First-principles data

Crystal	Symmetry	System	Theory	Remark	Result
Rh3Pt12Cu	P4/mmm	Fe substituting for Pt (site 3 of 5), 8.33% Fe	TM	-	D(E) averaged from about 0.4 eV below to about 0.4 eV above E<sub>F</sub> 1.239 states/eV per atom; spin polarisation near the Fermi level -0.94 %; total spin magnetic moment of the cell 4.784 μB; largest single-site spin moment (m<sub>max</sub>) 3.204 μB
orthorhombic As<sub>3</sub>SSn<sub>4</sub>	Cmmm, orthorhombic	neutral point defect B<sub>i</sub>, 32-site supercell	vdW-DF2	-	D(E) averaged from about 0.4 eV below to about 0.4 eV above E<sub>F</sub> 0.377 states/eV per atom
Ni5Si2	Cccm	(110) surface, 10.0 Å film	BLYP	-	D(E) averaged from about 0.2 eV below to about 0.2 eV above E<sub>F</sub> 0.675 states/eV per atom
monoclinic GeNb<sub>2</sub>Si<sub>5</sub>Ti	C2, monoclinic	-	r2SCAN	-	transverse sound velocity v<sub>t</sub> of the polycrystalline aggregate 4.972 km s⁻¹; θ<sub>D</sub> from elastic constants 666.2 K
TiMoSeTe3	C2/m	sheet, 1 layer	r2SCAN+rVV10	-	E<sub>form</sub> -0.49 eV per atom
tetragonal yttrium palladium arsenide (YPdAs<sub>2</sub>)	P4/nmm, tetragonal	-	BLYP	-	D(E) averaged from about 0.2 eV below to about 0.2 eV above E<sub>F</sub> 0.722 states/eV per atom
LaCuW2O8	P-1	F substituting for O (site 7 of 8), 1 in 16	HSE06	-	a-axis length 7.246 angstrom; b-axis length 7.497 angstrom; lattice parameter c 7.636 angstrom; average distance from the dopant site to its nearest neighbor 2.071 angstrom; volume change per atom 0.495 %
Mg3Y3Cu2Ga	P31m	neutral Cu vacancy, 27-atom cell, from the pure elements	r2SCAN	-	defect formation energy 1.16 eV
hexagonal ordered TaW<sub>0.5</sub>Mo<sub>0.5</sub>P<sub>2</sub>(11-20) surface	P-6m2, hexagonal	film thickness 8.1 Å	HSE06	-	calculated band gap E<sub>g</sub> 0.00 eV
trigonal ordered ZnS<sub>0.25</sub>Se<sub>0.75</sub>	P3m1, trigonal	neutral point defect Cu<sub>i</sub>, 32-atom cell, chemical potentials of the pure elements	r2SCAN+D3(BJ)-ATM	-	defect formation energy 2.90 eV
orthorhombic strontium zinc oxide (SrZnO<sub>2</sub>)	Pna2<sub>1</sub>, orthorhombic	-	HISS	doubtful	hole conductivity effective mass (directional harmonic mean) 6.731 mₑ
MgP2	Pna21	neutral Mg vacancy, 48-atom cell, Mg-rich	HSE06	doubtful: it includes the strain energy of another functional's geometry	defect formation energy 4.32 eV
rhombohedral C<sub>2</sub>SiW(11-20) surface	R3m, rhombohedral	film thickness 7.7 Å	PBEsol	-	electron work function 4.71 eV
tetragonal Ti-Rh-Ni-Pd compound Ti<sub>4</sub>Rh<sub>8</sub>NiPd<sub>3</sub>	I4/mmm, tetragonal	-	PBEsol	-	volume 13.7 Å³ per atom
magnetite (Fe3O4)	Fd-3m	Cl substituting for O, 1 in 16	r2SCAN	-	a-axis length 8.547 angstrom; mean dopant–neighbour distance over the 4 closest atoms 2.455 angstrom; volume change per atom 3.452 %
orthorhombic tantalum iridium carbide (Ta<sub>4</sub>IrC<sub>2</sub>)	Cmcm, orthorhombic	neutral point defect Ta<sub>Ir</sub>, 42-site supercell	HSEsol	-	D(E) averaged from about 0.4 eV below to about 0.4 eV above E<sub>F</sub> 0.368 states/eV per atom